Computed values

compound  system  theory  remark  isotropic hyperfine parameter a for ²⁷Al [MHz]  axial part b of the aluminum-27 hyperfine interaction (A∥ = A_iso + 2b) [MHz]
aluminum nitride (AlN)  Os_Al center, charge +2, spin 1/2, about Cs symmetry, nucleus: Al with 4 N at 1.85 to 1.98 Å, 2.99 Å from the atom with the most spin, mean of 2 alike  HSE06  the isotropic part lacks core polarization  20.6  2.51